First-principles data

When an Ir_i center in 4H-SiC (4H polytype, charge +2, spin 1/2, about Cs symmetry, nucleus: Si with 4 C at 1.76 to 2.04 Å and 1 Ir at 2.18 Å, 2.18 Å from the atom with the most spin) is calculated with r2SCAN on HSE06 geometries (remark: this charge is never the stable one; sensitive to the k-mesh; the isotropic part lacks core polarization), the A_iso(²⁹Si) is -13.5 MHz and the anisotropic ²⁹Si hyperfine constant b (A∥ = a + 2b) is -6.80 MHz.
When an In_Si-Au_Si pair in diamond cubic Si (charge 0, spin 1, about C3v symmetry, nucleus: Si with 4 Si at 2.34 to 2.36 Å, 3.93 Å from the atom with the most spin, mean of 6 alike) is calculated with DD-PBE0 on HSE06 geometries (remark: the ground state is unsure; the isotropic part lacks core polarization), the A_iso(²⁹Si) is -2.76 MHz and the anisotropic ²⁹Si hyperfine constant b (A∥ = a + 2b) is -1.81 MHz.